Simulation summary

r2SCAN+rVV10 gives an adsorbed titanium atom on freestanding single-layer MoS2 (2H phase) under a biaxial tensile strain of 4% (remark: not checked against measurements) a binding energy of the free neutral atom to the sheet (positive if bound) of 3.43 eV.

harmonic transition-state theory on r2SCAN+rVV10//rev-vdW-DF2 gives Mo(CH2CHCHCH2)(ads) → Mo(ads) + CH2CHCHCH2(ads) on Mo(110) (remark: the same calculation in rev-vdW-DF2 missed its lab check on barriers) a log10 of the forward rate constant in s⁻¹ at 200 °C of 5.4, a log10 of the forward rate constant in s⁻¹ at 300 °C of 6.8, a log10 of the forward rate constant in s⁻¹ at 400 °C of 7.8 and a common logarithm of the rate constant of the back reaction in s⁻¹ per site, at 300 °C and unit coverages of 6.6.

HSE06-D3(BJ)//r2SCAN+rVV10 gives the reaction Ga(acnac)2* + F* → Ga vacancy + GaF(acnac)2(g) (acnac = 4-iminopent-2-en-2-olate) at a top Ga atom (originally bonded to 3 F and 2 O) on fluorinated β-Ga2O3(010), with 11.6 F per nm² (1.37 nm² cell) (remark: not checked against measurements; a state may be metastable; the surface is metastable, as it has a lower form) an etch product desorption energy of 4.96 eV.

r2SCAN with semicore states predicts that a Zn atom (bonded to 4 O at 1.95 to 2.06 Å) in amorphous In-Zn oxide (In:Zn = 1:2) (defect-free, quenched sample 2) (remark: such values missed their lab check; a learned potential made the glass) has a ⁶⁷Zn quadrupole coupling C_Q (eQV_zz/h) of 19.6 MHz.

r2SCAN ΔSCF on r2SCAN+rVV10 geometries predicts that a Hf atom (bonded to 4 Cl, and to O and F of the surface) of intact adsorbed HfCl4 on fluorinated monoclinic HfO2(001), with 7.6 bridging F per nm² (coverage 0.95 per nm²) (remark: its lab check passed, but had no case like this; one of several forms of this termination; the surface is metastable, as it has a lower form; less sure for a transition metal in a compound) has a ΔBE(Hf 4f7/2) vs. the substrate peak of 0.48 eV, a Hf 4f7/2 XPS shift due to initial-state effects, measured from the substrate's own peak of 0.25 eV and a relaxation contribution to the Hf 4f7/2 chemical shift with respect to the substrate peak of 0.23 eV.

ωB97M-V//ωB97X-D3(BJ) predicts that gaseous Rh(OAc)⁻ (anion of: (acetato)rhodium) (remark: a ground state's spin is unsure) has a ground-state multiplicity of 4.

r2SCAN+rVV10 gives the reaction SiH3CH3(g) → SiH2CH3* + H* (dissociative adsorption) at the two atoms of one dimer (bare Si and bare Si) on clean Si(001)-2×1, strained by −1.5% in its plane (2.29 nm² cell) a zero-point energy correction to the activation energy from the adsorbed state of -0.02 eV, a ZPE correction to the transition state energy, referenced to the separated reactants of 0.01 eV, a zero-point correction to E_ads before reaction of 0.03 eV and a ZPE correction to the reaction energy, separated reactants → product of 0.04 eV.

ωB97M-V//ωB97X-D3(BJ) gives the gas-phase dissociative electron attachment e⁻ + BH2(OtBu) → BH(OtBu) + H⁻ (remark: not checked against measurements) a 0 K thermochemical limit for the reaction of 3.67 eV.

transition-state theory on optB88-vdW//r2SCAN+rVV10 predicts that the reaction SiH3Me → SiH2Me* + H* (opening one of the surface's Si-Ge bonds; SiH3Me = methylsilane) on Si0.5Ge0.5(100)-(2×1), with one H on each dimer atom (1.22 nm² cell, gas at 10 Pa) (remark: r2SCAN+rVV10 missed its lab check on sticking probabilities; one random arrangement of the alloy; with estimated vibrations) has a log10 of the site-normalized net reaction rate in s⁻¹ at 150 °C, with competing channels neglected of -16.0, a log10 of the site-normalized net reaction rate in s⁻¹ at 250 °C, with competing channels neglected of -12.6, a log10 of the site-normalized net reaction rate in s⁻¹ at 350 °C, with competing channels neglected of -10.2 and a log10 of the site-normalized net reaction rate in s⁻¹ at 450 °C, with competing channels neglected of -8.8.

DFT-PBEsol gives interstitial Zn (Zn_i) diffusion in quartz (silica) (No. 154) (path: the lowest for long-range travel along one line, charge +2) (remark: not checked against measurements) an Em of 0.09 eV, a pressure derivative of the migration barrier, dE_m/dP of -2.7 Å^3, a dE_m/dε for in-plane biaxial strain, (001) plane (ε > 0 in tension) of 1 meV/%, a min. dE_m/dε over orientations (uniaxial stress ∥ [100], tensile ε > 0) of -12 meV/% and a maximum strain derivative of the migration barrier over orientations, uniaxial stress along [100] (tensile strain positive) of 25 meV/%.

r2SCAN+rVV10 gives CF adsorbed on Ru(0001) precovered with 1 ML H in fcc hollows (associative (non-dissociative) adsorption at 0.99 nm⁻²) (remark: at best metastable, as a reacted form is lower in r2SCAN+rVV10; a bond of the surface opens) a shortest C_ads–Ru_surf bond distance of 2.00 angstrom and a largest Δr(C–F) upon adsorption of 0.043 angstrom.

harmonic transition-state theory on rev-vdW-DF2 predicts that the dissociation of Co(CO)(NO)* into Co(NO)* and CO* on the Co/Si-terminated CoSi(100) surface precovered with 15.4 Si atoms per nm² (slab cell with a surface area of 1.17 nm²) (remark: this method missed its lab check on clean surfaces' barriers; the surface itself rearranges) has a common logarithm of the rate constant of the back reaction in s⁻¹ per site, at 300 °C and unit coverages of 5.3.

DFT-r2SCAN gives a suspended (100)-oriented film, 1.02 nm in thickness, of Al3Sc (scandium trialuminide) (No. 221) (conduction along [010] at 300 K, ordered array of 6 nitrogen adatoms per nm² on the upper face of 5 atomic layers ending in aluminum on both sides) (remark: not checked against measurements) a ballistic Landauer conductance per width of 5.74 G₀/nm, a Sharvin conductance per unit cross section GSh/A of 0.436 ×10¹⁵ S/m², a ballistic conductance per area normalized to the bulk value of 0.750, a bulk-normalized conductivity (CRTA, same τ as bulk) of 0.547 and a ballistic conductance normalised by that of the bare film for the same transport direction of 0.816.

HSE06 on r2SCAN geometries predicts that bulk SnO2 (P42/mnm) in which Pb substitutes for 6.25 mol% of the Sn (dopant density 1.7×10²¹ cm⁻³) (regularly spaced neutral dopants, constrained to the pristine r2SCAN cell, no SO coupling) (remark: not checked against measurements) has an electron–dopant scattering potential (rms matrix element × cell volume) for states 0.82 Å⁻¹ apart and 1.90 eV from the band edge of 160 eV Å³.

r2SCAN+rVV10 gives wurtzite Al0.75Sc0.25N with Mg on 18.8% of the cation sites and compensating vacancies on 6.25% of the N sites (stress-free, one quasi-random Al27Sc12Mg9N45 cell) a density ρ of 3.178 g/cm^3, an effective frequency of polar phonons polarised perpendicular to c of 588 1/cm and an effective polar phonon frequency along c of 387 1/cm.

RPBE predicts that the Si adatom on Si/Ti-terminated FeB-type TiSi(110) (ideal cut) (remark: not checked against measurements; another, rearranged cut of this plane is lower; this ideal face wouldn't be stable in equilibrium) has an E_f,eff (300 °C, stoichiometric bulk reference) of -0.03 eV.